ordered Ga0.25Al0.75N [P-42m], lead atom occupying a gallium lattice site, -3% biaxial strain in the (001) plane, 1/4 doping
functional: DFT-PBEsol
lattice constant a: 4.275 Å
lattice constant c: 4.650 Å
mean distance from the doped site to its 4 nearest neighbours: 2.219 Å
change in volume per atom: 2.346 %

Pt3Hg [Pm-3m]
functional: DFT-r2SCAN
computed band gap: 0.00 eV

HgS [P6_3mc], arsenic atom occupying a sulfur lattice site (site 1 of 3), 1/18 substitution
functional: SevenNet-l3i5 (machine-learned potential)
substitution energy: 0.69 eV

Sn2SiGeSe4S4, sheet
functional: DFT (LDA)
ionization potential: 6.33 eV

Hf3Zr3CN5 [Cm], neutral hafnium vacancy defect (site 1 of 3), 36-atom simulation cell
functional: DFT (LDA)
density of states within about 0.4 eV of the Fermi level: 0.285 states/eV per atom

FeB-type HfSi(100) surface, d_slab = 6.9 Å
functional: DFT-PBE
work function: 2.90 eV

4H-SiC [P63mc], (10-10) surface, 8.0 Å film, hydrogen-capped
functional: HSE06@PBE
ionization potential: 5.63 eV

RbO3Cl [R3m], (11-20) surface, 6.1 Å film
functional: DFT-PBEsol
surface energy: 0.20 J/m²